According to HSE06 hybrid DFT, potassium incorporated on the aluminum sublattice (K(Al)) in Al3 As4 In1 in P-43m (ordered alloy, chemical potentials referenced to the elemental phases) (remark: not checked against measurements) has a defect formation energy at mid-gap of 3.44 eV, a ground-state defect charge for E_F − E_V = E_g/2 of -2 e, an E_f(q = +1, E_F = E_VBM) of 3.47 eV, an E_f(q = 0, E_F = E_VBM) of 3.77 eV, an E_f(q = -1, E_F = E_VBM) of 4.52 eV and an E_f(q = -2, E_F = E_VBM) of 5.59 eV.